{"formula": "CuGeZr (001)", "sg": "Pnma", "case": "7.3-Å-thick slab", "xc": "HISS", "computed band gap [eV]": 0.0}
{"formula": "NiPt₂W", "case": "film with its surfaces parallel to the (100) planes, ~10 Å slab cut parallel to the {110} planes of the tetragonal parent structure", "xc": "r²SCAN", "computed band gap [eV]": 0.0}